DFT results

m-hafnium oxide, In atom occupying a Hf lattice site (InHf), charge +1, spin 1, about C1 symmetry, nucleus: O with 3 Hf at 2.04 to 2.16 Å, 2.65 Å from the atom with the most spin
functional: r2SCAN on HSE06 geometries
remark: a lower, rearranged state exists
C_Q(¹⁷O): -1.97 MHz
net spin within the atom's Voronoi cell: 0.114 electrons

alpha-quartz silica (P3_221), Fe atom occupying a Si lattice site (FeSi), charge 0, spin 2, about C2 symmetry, nucleus: O with 2 Si at 1.61 to 1.62 Å, 3.51 Å from the atom with the most spin, mean of 2 alike
functional: r2SCAN on HSE06 geometries
C_Q(¹⁷O): -5.25 MHz
net spin within the atom's Voronoi cell: 0.002 electrons